formula  case  method  remark  lower-bound estimate of the decadic logarithm of the uptake-rate ratio of TiN(100) to SiO2 at 150 °C  lower-bound estimate of the decadic logarithm of the uptake-rate ratio of TiN(100) to SiO2 at 250 °C  lower-bound estimate of the decadic logarithm of the uptake-rate ratio of TiN(100) to SiO2 at 350 °C  upper estimate of the log10 relative uptake rate, TiN (100) versus SiO2, at 150 °C  upper estimate of the log10 relative uptake rate, TiN (100) versus SiO2, at 250 °C  upper estimate of the log10 relative uptake rate, TiN (100) versus SiO2, at 350 °C
bare TiN(100) vs. a-SiO2, σ(OH) = 4.1 nm⁻²  initial uptake of tricarbonyl(1,3-cyclohexadiene)ruthenium after the inhibitor butanethiol (100 Pa; a layer with a one-molecule gap in each cell wherever it stays), precursor supplied at 10 Pa  transition-state theory on optB88-vdW//r2SCAN+rVV10 (no better than guessing on published processes)  r2SCAN+rVV10 missed its lab check on sticking probabilities; first steps on ideal surfaces, not a film's selectivity; one patch of a glass that a learned potential made; the limits are for a further step that takes 1 s or no time; the slab has a lower form; this approach missed its lab check on selectivity; uptake on SiO2 may be too low; uptake on TiN(100) is rough  -28.2  -23.0  -19.5  -19.7  -14.6  -12.6